Calculated properties

DFT-LDA gives ordered GeS0.5Se0.25Te0.25 (Pm) (remark: doubtful) a mean electron effective mass of 0.47 electron masses. mBJ gives CdO2Sn (P4mm) a mean electron effective mass of 0.46 electron masses. GGA-PBEsol gives MgZnSnO4 (Imma) a mean electron effective mass of 0.28 electron masses. GGA-PBE gives Pb3SnTe4 (P4/mmm) ((001) biaxial strain, ε = +2.4%) a mean electron effective mass of 0.14 electron masses. GGA-PBE predicts that ordered Hf0.25Zr0.75O2 (Amm2) ((001) biaxial strain, ε = -1%) has a mean electron effective mass of 0.86 electron masses. Measurements on unstrained In2O3 (Ia-3) find an electron mass of 0.3 m_e (density-of-states). r²SCAN gives corundum-type In2O3 (R-3c) (+4.5% shear strain between [1-100] and [0001]) a mean electron effective mass of 0.19 electron masses. r²SCAN gives HfO6Pb2Sn (P4/mmm) (at 15 gigapascals) (remark: doubtful) a mean electron effective mass of 0.28 electron masses. r²SCAN predicts that calomel (mercury monochloride) ((100) biaxial strain, ε = -1%) has a mean electron effective mass of 0.54 electron masses. vdW-DF-cx predicts that ordered Ge0.5Si0.5O2 (C2) (ε_biax = -3.6% in the (001) plane, all other strains zero) has a mean electron effective mass of 0.77 electron masses. rev-vdW-DF2 predicts that ordered W0.5Mo0.5Se0.5Te1.5 (P3m1) ((0001) biaxial strain, ε = +1%) (remark: doubtful) has a mean electron effective mass of 0.81 electron masses. DFT-LDA predicts that Pb2BiNbO6 (Pmm2) has a mean electron effective mass of 0.53 electron masses. vdW-DF-cx predicts that ordered Hg0.2Cd0.8Te (I-4) (in the HgZn4Te5 lattice) has a mean electron effective mass of 0.06 electron masses.